Calculated properties

Formula & Symmetry & Functional & B_0 [GPa] \\
\hline
Ag2ZnSiSe2Te2 & #5 & MACE-MPA-0 (machine-learned potential) & 42 \\
Ga4B3N7 & #160 & DFT (PBEsol) & 235 \\
HgInAsS & R3m & SOGGA & 58 \\
In5Al2As3Sb4 & #160 & PET-OMAD-S (machine-learned potential) & 47 \\